ScCl in R-3m
functional: r2SCAN+rVV10
states at the Fermi level per eV per atom of its element (Sc 3d): 0.92
states at the Fermi level per eV per atom of its element (Cl 3p): 0.058

MgMn₂AuN (magnesium manganese gold nitride) in P4/mmm
functional: DFT (r2SCAN)
states at the Fermi level per eV per atom of its element (Mn 3d): 0.42
states at the Fermi level per eV per atom of its element (Au 5d): 0.039
states at the Fermi level per eV per atom of its element (N 2p): 0.096

ZrSe (zirconium selenide) in P6₃/mmc
functional: DFT (r2SCAN)
states at the Fermi level per eV per atom of its element (Zr 4d): 0.64
states at the Fermi level per eV per atom of its element (Se 4p): 0.039

La₂Rh₃AuGe₄ (lanthanum rhodium gold germanide) in P4̄m2
functional: DFT (r2SCAN)
states at the Fermi level per eV per atom of its element (La 5d): 0.71
states at the Fermi level per eV per atom of its element (La 4f): 0.077
states at the Fermi level per eV per atom of its element (Rh 4d): 0.65
states at the Fermi level per eV per atom of its element (Au 5d): 0.18
states at the Fermi level per eV per atom of its element (Ge 4s): 0.032
states at the Fermi level per eV per atom of its element (Ge 4p): 0.44

Nd₂InGe₂ (neodymium indium germanide) in P4/mbm
functional: DFT (r2SCAN)
states at the Fermi level per eV per atom of its element (Nd 5d): 0.52
states at the Fermi level per eV per atom of its element (In 5s): 0.23
states at the Fermi level per eV per atom of its element (In 5p): 0.21
states at the Fermi level per eV per atom of its element (Ge 4s): 0.052
states at the Fermi level per eV per atom of its element (Ge 4p): 0.20

MnVTe₄ (manganese vanadium telluride) in P2/m
functional: r2SCAN+rVV10
states at the Fermi level per eV per atom of its element (Mn 3d): 0.16
states at the Fermi level per eV per atom of its element (V 3d): 0.62
states at the Fermi level per eV per atom of its element (Te 5s): 0.007
states at the Fermi level per eV per atom of its element (Te 5p): 0.29

CaCu2In in Pnma
functional: DFT (r2SCAN)
states at the Fermi level per eV per atom of its element (Ca 3d): 0.26
states at the Fermi level per eV per atom of its element (Cu 3d): 0.068
states at the Fermi level per eV per atom of its element (In 5s): 0.032
states at the Fermi level per eV per atom of its element (In 5p): 0.48

intermetallic Zn₃In in Cmcm
functional: DFT (r2SCAN)
states at the Fermi level per eV per atom of its element (Zn 3d): 0.006
states at the Fermi level per eV per atom of its element (In 5s): 0.098
states at the Fermi level per eV per atom of its element (In 5p): 0.32

Gd₂OsB₆ (gadolinium osmium boride) in Pbam
functional: DFT (r2SCAN)
states at the Fermi level per eV per atom of its element (Gd 5d): 0.094
states at the Fermi level per eV per atom of its element (Gd 4f): 0.009
states at the Fermi level per eV per atom of its element (Os 5d): 0.096
states at the Fermi level per eV per atom of its element (B 2p): 0.028

SrRuAs₂ (strontium ruthenium arsenide) in P4/nmm
functional: DFT (r2SCAN)
states at the Fermi level per eV per atom of its element (Sr 4d): 0.22
states at the Fermi level per eV per atom of its element (Ru 4d): 0.81
states at the Fermi level per eV per atom of its element (As 4s): 0.008
states at the Fermi level per eV per atom of its element (As 4p): 0.25

La₄IrSe₃ (lanthanum iridium selenide) in Cmmm
functional: r2SCAN+rVV10
states at the Fermi level per eV per atom of its element (La 5d): 1.10
states at the Fermi level per eV per atom of its element (La 4f): 0.12
states at the Fermi level per eV per atom of its element (Ir 5d): 0.31
states at the Fermi level per eV per atom of its element (Se 4p): 0.086

intermetallic Mg₃NbPd₁₂ in P4/mmm
functional: DFT (r2SCAN)
states at the Fermi level per eV per atom of its element (Nb 4d): 0.97
states at the Fermi level per eV per atom of its element (Pd 4d): 0.79

Nb₄Fe₂C (niobium iron carbide) in Fd3̄m
functional: DFT (r2SCAN)
states at the Fermi level per eV per atom of its element (Nb 4d): 0.62
states at the Fermi level per eV per atom of its element (Fe 3d): 0.69
states at the Fermi level per eV per atom of its element (C 2p): 0.070

In2Nb3S6 in R32
functional: r2SCAN+rVV10
states at the Fermi level per eV per atom of its element (In 5s): 0.037
states at the Fermi level per eV per atom of its element (In 5p): 0.047
states at the Fermi level per eV per atom of its element (Nb 4d): 0.74
states at the Fermi level per eV per atom of its element (S 3p): 0.075

Rb(NH₃)₂Se in C2/c
functional: r2SCAN+rVV10
states at the Fermi level per eV per atom of its element (N 2p): 0.001
states at the Fermi level per eV per atom of its element (H 1s): 0.00
states at the Fermi level per eV per atom of its element (Se 4p): 0.078

Nb₂PtSe₄S₂ in C2/m
functional: r2SCAN+rVV10
states at the Fermi level per eV per atom of its element (Pt 5d): 0.16
states at the Fermi level per eV per atom of its element (Nb 4d): 0.33
states at the Fermi level per eV per atom of its element (Se 4p): 0.095
states at the Fermi level per eV per atom of its element (S 3p): 0.074

BaV₆S₈ (barium vanadium sulfide) in R3̄
functional: DFT (r2SCAN)
states at the Fermi level per eV per atom of its element (Ba 5d): 0.097
states at the Fermi level per eV per atom of its element (V 3d): 1.12
states at the Fermi level per eV per atom of its element (S 3p): 0.16

intermetallic Li₅ScPd₆ in Cmmm
functional: DFT (r2SCAN)
states at the Fermi level per eV per atom of its element (Sc 3d): 0.32
states at the Fermi level per eV per atom of its element (Pd 4d): 0.091

Y3Mg3ZnAl2 in P-62m
functional: DFT (r2SCAN)
states at the Fermi level per eV per atom of its element (Y 4d): 0.72
states at the Fermi level per eV per atom of its element (Zn 3d): 0.004
states at the Fermi level per eV per atom of its element (Al 3p): 0.49

Th₂NiB₁₀ (thorium nickel boride) in Pbam
functional: DFT (r2SCAN)
states at the Fermi level per eV per atom of its element (Th 6d): 0.31
states at the Fermi level per eV per atom of its element (Th 5f): 0.38
states at the Fermi level per eV per atom of its element (Ni 3d): 0.68
states at the Fermi level per eV per atom of its element (B 2p): 0.13

intermetallic La₂RuZn₃ in R3̄m
functional: DFT (r2SCAN)
states at the Fermi level per eV per atom of its element (La 5d): 1.09
states at the Fermi level per eV per atom of its element (La 4f): 0.15
states at the Fermi level per eV per atom of its element (Ru 4d): 0.93
states at the Fermi level per eV per atom of its element (Zn 3d): 0.017

intermetallic Mg₃Ga₂ in R3̄c
functional: DFT (r2SCAN)
states at the Fermi level per eV per atom of its element (Ga 4s): 0.068
states at the Fermi level per eV per atom of its element (Ga 4p): 0.54

intermetallic Ti₃Mo in Fm3̄m
functional: DFT (r2SCAN)
states at the Fermi level per eV per atom of its element (Ti 3d): 1.15
states at the Fermi level per eV per atom of its element (Mo 4d): 0.84

BaPt₂Ge₂ (barium platinum germanide) in C2/c
functional: DFT (r2SCAN)
states at the Fermi level per eV per atom of its element (Ba 5d): 0.37
states at the Fermi level per eV per atom of its element (Pt 5d): 0.20
states at the Fermi level per eV per atom of its element (Ge 4s): 0.037
states at the Fermi level per eV per atom of its element (Ge 4p): 0.32

FePd8Ga2 in C2/m
functional: DFT (r2SCAN)
states at the Fermi level per eV per atom of its element (Fe 3d): 0.99
states at the Fermi level per eV per atom of its element (Pd 4d): 0.30
states at the Fermi level per eV per atom of its element (Ga 4s): 0.086
states at the Fermi level per eV per atom of its element (Ga 4p): 0.32

intermetallic VNi₁₅In₄ in P4/mmm
functional: DFT (r2SCAN)
states at the Fermi level per eV per atom of its element (V 3d): 0.34
states at the Fermi level per eV per atom of its element (Ni 3d): 0.65
states at the Fermi level per eV per atom of its element (In 5s): 0.082
states at the Fermi level per eV per atom of its element (In 5p): 0.13

CsMn2GeI8 in C2/m
functional: r2SCAN+U+rVV10
states at the Fermi level per eV per atom of its element (Mn 3d): 0.026
states at the Fermi level per eV per atom of its element (Ge 4s): 0.24
states at the Fermi level per eV per atom of its element (Ge 4p): 0.003
states at the Fermi level per eV per atom of its element (I 5p): 0.17

Zr6AlSe2 in Pnnm
functional: DFT (r2SCAN)
states at the Fermi level per eV per atom of its element (Zr 4d): 0.84
states at the Fermi level per eV per atom of its element (Al 3p): 0.17
states at the Fermi level per eV per atom of its element (Se 4p): 0.050

Ti₂NiGe₂ (titanium nickel germanide) in C2/m
functional: DFT (r2SCAN)
states at the Fermi level per eV per atom of its element (Ti 3d): 1.06
states at the Fermi level per eV per atom of its element (Ni 3d): 0.43
states at the Fermi level per eV per atom of its element (Ge 4s): 0.007
states at the Fermi level per eV per atom of its element (Ge 4p): 0.11

intermetallic PrMg₃ in Fm3̄m
functional: DFT (r2SCAN)
states at the Fermi level per eV per atom of its element (Pr 5d): 1.07

intermetallic ScFe₂In in Pmma
functional: DFT (r2SCAN)
states at the Fermi level per eV per atom of its element (Sc 3d): 0.77
states at the Fermi level per eV per atom of its element (Fe 3d): 0.53
states at the Fermi level per eV per atom of its element (In 5s): 0.036
states at the Fermi level per eV per atom of its element (In 5p): 0.33

La₆Bi₃SbTe₂ in C2/m
functional: r2SCAN+rVV10
states at the Fermi level per eV per atom of its element (La 5d): 0.56
states at the Fermi level per eV per atom of its element (La 4f): 0.094
states at the Fermi level per eV per atom of its element (Bi 6s): 0.002
states at the Fermi level per eV per atom of its element (Bi 6p): 0.084
states at the Fermi level per eV per atom of its element (Sb 5s): 0.002
states at the Fermi level per eV per atom of its element (Sb 5p): 0.073